Calculated properties

We ran DFT-r2SCAN on Nb2Co3Ga in P63/mmc and found that its bulk resistivity times mean free path along the axis where the product is largest is 22.7 ×10⁻¹⁶ Ω m² and its degree of spin polarization of the current is 38 %.
When Cu5Pt6Pd in P2/m is calculated with DFT-r2SCAN, the bulk resistivity times mean free path along the axis where the product is largest is 12.9 ×10⁻¹⁶ Ω m².
When SnAu2Mg4 in R-3m is calculated with DFT-r2SCAN, the bulk resistivity times mean free path along the axis where the product is largest is 18.0 ×10⁻¹⁶ Ω m².
We ran DFT-r2SCAN on Ru2SmSi2 in I4/mmm and found that its bulk resistivity times mean free path along the axis where the product is largest is 17.3 ×10⁻¹⁶ Ω m².